Computed values

RuO on Ru(0001) with 3.9 preadsorbed C atoms per nm², simulation cell of 1.02 nm² in the surface plane / r2SCAN+rVV10//rev-vdW-DF2 (remark: the same calculation in rev-vdW-DF2 missed its lab check on clean surfaces; the search may have missed a lower arrangement of the layer) / formation energy (reference species: Ru(s), H₂O(g), H₂(g)) 1.34 eV / change in adsorption energy relative to the clean surface (positive = weaker binding) 0.04 eV